Computed values

With rev-vdW-DF2, we obtain for ZrVS₃Se [P3m1, #156] (on the lattice of ZrSnS3Se) a total magnetic moment per atom of 0.17 μB per atom.
Calculations on YTl₂BiSe₄ [P2/m, #10] with r²SCAN yield a V/N of 29.7 Å³ per atom.
With r²SCAN, we obtain for Pd₅InSe [P4/mmm, #123] a resistivity ρ at 300 K of 32.2 μΩ-cm.
With rMGGAC, we obtain for BaZnGe [P6₃/mmc, #194] (+0.8% biaxial strain in the (0001) plane) a N(E) within ~0.2 eV of E_F of 0.149 states/eV per atom.
In experiments on unstrained ZnTe (zinc blende, F-43m), the band gap is 2.25 eV. With r²SCAN, we obtain for zinc telluride (ZnTe) (+4.5% shear strain between [110] and [001]) a computed smallest direct gap of 1.623 eV.
Calculations on V₄RhAu₃ [I4/mmm, #139] with optPBE-vdW yield a V/N of 15.1 Å³ per atom.
With LDA, we obtain for GeHgSe2 [R3m] (remark: doubtful: it includes the strain energy of another functional's geometry) a formation enthalpy of -0.05 eV per atom.
With PET-OMat-S (machine-learned potential), we obtain for Ta5Ru3 [Cmmm] a formation enthalpy of -0.31 eV per atom.
Calculations on In₇P₂As₂Sb₃ [R3m, #160] (+1.2% uniaxial strain along [0001]) with GGA-PBEsol yield a lowest Γ-point phonon frequency excluding acoustic modes (imaginary reported as negative) of 21.67 cm^-1.
With HSE, we obtain for Na₂RuBr₆ [R3̄, #148] (remark: doubtful: it includes the strain energy of another functional's geometry) a formation enthalpy of -1.02 eV per atom.
With r2SCAN+SOC, we obtain for BaLu₂As₂ [I4/mmm, #139] (on the lattice of BaSc2As2) a computed band gap of 0.00 eV.
With GGA-PBEsol, we obtain for ZnGa₂Se₂Te₂ [P1, #1] a harmonic mean of the directional hole effective masses of 0.226 mₑ, a shear modulus (VRH average) of 23.05 GPa, a Young's modulus (Voigt–Reuss–Hill average) of 57.44 GPa, a highest zone-center phonon frequency of the computed cell of 237.2 cm^-1, a ν (Hill average) of 0.246 and a v_L (polycrystal) of 3.522 km/s.
With PET-OMat-S (machine-learned potential), we obtain for In5GaP2Bi4 [C2] a shear modulus (VRH average) of 18.01 GPa, a Young's modulus (Voigt–Reuss–Hill average) of 46.43 GPa, a ν (Hill average) of 0.289, a v_L (polycrystal) of 3.105 km/s, a speed of sound (shear waves, polycrystal) of 1.692 km/s and a Debye temperature Θ_D from the average sound velocity of 173.6 K.
With r²SCAN, we obtain for In₅AlP₂As₄ [R3, #146] a formation enthalpy of -0.42 eV per atom.
Calculations on Ag₄Au₂TaNbS₈ [P4̄m2, #115] (-1% biaxial strain in the (001) plane) with r²SCAN yield a V/N of 26.8 Å³ per atom.
With AM05, we obtain for Cu₂ZnSnSeTe₃ [Cm, #8] (remark: doubtful: it includes the strain energy of another functional's geometry) a formation enthalpy of -0.22 eV per atom.
Calculations on ZrRuI6 [P31m] with HSE yield a computed band gap of 2.34 eV.
With HSE, we obtain for AgHg₂AlTe₄ [I4̄2m, #121] (at 6 GPa) a computed smallest direct gap of 1.293 eV.
Calculations on strontium gallate (SrGa₂O₄) [C2, #5] with r²SCAN yield an electron effective mass of 0.37 mₑ.
Calculations on WMnMoAl [F4̄3m, #216] (on the lattice of WMnFeAl) with PBEsol+DMFT yield a largest paramagnetic-state d-shell local moment at long times of 0.711 μ_B, an instantaneous d-shell moment (maximum over sites) of 2.050 μ_B and a m*/m_band of 1.479.
With GGA-PBEsol, we obtain for RbKTl₂Au₄Te₄ [C2/m, #12] a shear modulus (VRH average) of 14.69 GPa, a Young's modulus (Voigt–Reuss–Hill average) of 38.68 GPa, a highest zone-center phonon frequency of the computed cell of 155.4 cm^-1, a ΔE_mix vs. P3̄m1 KTlAu₂Te₂ and P3̄m1 RbTlAu₂Te₂ of 1.221 meV/atom, a ν (Hill average) of 0.317 and a v_L (polycrystal) of 2.554 km/s.
With r2SCAN+SOC, we obtain for ordered Ga₀.₆In₀.₄Bi [I4̄m2, #119] a formation enthalpy of -0.02 eV per atom.
With GGA-PBEsol, we obtain for CuAgGeS₂Te [Cm, #8] (-1.5% biaxial strain in the (010) plane) (remark: without LO-TO splitting) a top zone-centre optical mode of 381 cm^-1.
Calculations on RuCo₈ [I4/mmm, #139] with MACE-MPA-0 (machine-learned potential) yield a shear modulus (VRH average) of 106.3 GPa, a Young's modulus (Voigt–Reuss–Hill average) of 271.2 GPa, a c11 of 366.6 GPa, a c12 of 84.30 GPa, a c13 of 153.9 GPa and a c33 of 295.1 GPa.